Calculations on Zr2CuAuIn2 (P-4m2, no. 115) with SCAN (remark: doubtful: it includes the strain energy of another functional's geometry) yield a ΔH_mix relative to ZrAuIn (F-43m) and ZrCuIn (F-43m) of 13.47 meV atom⁻¹.